{"compound": "B2AsN", "space_group": "P-4m2", "method": "GFN1-xTB (tight binding)", "mixing enthalpy with respect to F-43m BN and F-43m BAs [meV/atom]": 631.8}
{"compound": "B4AsN3", "space_group": "P-43m", "method": "r2SCAN", "mixing enthalpy with respect to F-43m BN and F-43m BAs [meV/atom]": 703.2}